Simulation summary

r²SCAN+rVV10 shifted to the HSE06 gap gives NaCl5 [Cm] a long-wavelength refractive index of 1.83, an optical dielectric constant of 3.36, an index of refraction n for 589 nm light of 1.91, a birefringence in the long-wavelength limit of 0.762, a birefringence at 589 nm of 0.905 and an E_onset (direct absorption, α = 1/μm) of 3.40 eV.

r²SCAN shifted to the HSE06 gap gives Er2UO6 [Immm] a long-wavelength refractive index of 2.28, an optical dielectric constant of 5.18, an index of refraction n for 589 nm light of 2.37, a birefringence in the long-wavelength limit of 0.057, a birefringence at 589 nm of 0.062 and a V-number of 17.

r²SCAN shifted to the HSE06 gap gives Rb2CaH4 [I4/mmm] a long-wavelength refractive index of 1.64, an optical dielectric constant of 2.70, an index of refraction n for 589 nm light of 1.68, a birefringence in the long-wavelength limit of 0.002, a birefringence at 589 nm of 0.004 and a V-number of 21.

r²SCAN shifted to the HSE06 gap gives HfO2 [C2/m] a long-wavelength refractive index of 1.90, an optical dielectric constant of 3.59, an index of refraction n for 589 nm light of 1.92, a birefringence in the long-wavelength limit of 0.056, a birefringence at 589 nm of 0.059 and a V-number of 48. As measured, HfO2 (phase not stated) has a refractive index of 1.95 (infrared) and an electronic permittivity of 4 (refractive index squared).

r²SCAN+rVV10 shifted to the HSE06 gap gives RbPuTe4 [P4/nbm] a long-wavelength refractive index of 3.06, an optical dielectric constant of 9.38, an index of refraction n for 589 nm light of 3.54, a birefringence in the long-wavelength limit of 0.950, a birefringence at 589 nm of 1.444 and an E_onset (direct absorption, α = 1/μm) of 1.24 eV.

r²SCAN+rVV10 shifted to the HSE06 gap predicts that C11H11N3O6S [Cc] has a long-wavelength refractive index of 1.77, an optical dielectric constant of 3.15, an index of refraction n for 589 nm light of 1.84, a birefringence in the long-wavelength limit of 0.172, a birefringence at 589 nm of 0.216 and a V-number of 12.

r²SCAN shifted to the HSE06 gap gives BaSr3F8 [Pm-3m] a long-wavelength refractive index of 1.47, an optical dielectric constant of 2.17, an index of refraction n for 589 nm light of 1.48, a V-number of 100, an E_onset (direct absorption, α = 1/μm) of 8.95 eV and a calculated excess of the optical onset over the energy gap of 0.32 eV.

r²SCAN shifted to the HSE06 gap gives K3Pr2PmO6 [C2/m] a long-wavelength refractive index of 1.84, an optical dielectric constant of 3.39, an index of refraction n for 589 nm light of 1.88, a birefringence in the long-wavelength limit of 0.093, a birefringence at 589 nm of 0.101 and a V-number of 36.

r²SCAN shifted to the HSE06 gap gives cubic antiperovskite Ca3GeO [Pm-3m] a long-wavelength refractive index of 3.75, an optical dielectric constant of 14.1, an index of refraction n for 589 nm light of 3.28, an E_onset (direct absorption, α = 1/μm) of 0.48 eV, a calculated excess of the optical onset over the energy gap of 0.00 eV and an E_onset (direct absorption, α = 10/μm) of 1.20 eV.

r²SCAN+U shifted to the HSE06 gap gives GaCrF5 [C2/c] a long-wavelength refractive index of 1.46, an optical dielectric constant of 2.13, an index of refraction n for 589 nm light of 1.47, a birefringence in the long-wavelength limit of 0.011, a birefringence at 589 nm of 0.009 and a V-number of 74.

r²SCAN+rVV10 shifted to the HSE06 gap gives RbGdMnSe3 [Cmcm] a long-wavelength refractive index of 2.27, an optical dielectric constant of 5.17, an index of refraction n for 589 nm light of 2.42, a birefringence in the long-wavelength limit of 0.183, a birefringence at 589 nm of 0.257 and a V-number of 11.

r²SCAN shifted to the HSE06 gap predicts that CaInAlS4 [Cmcm] has a long-wavelength refractive index of 2.17, an optical dielectric constant of 4.71, an index of refraction n for 589 nm light of 2.26, a birefringence in the long-wavelength limit of 0.101, a birefringence at 589 nm of 0.115 and an E_onset (direct absorption, α = 1/μm) of 3.22 eV.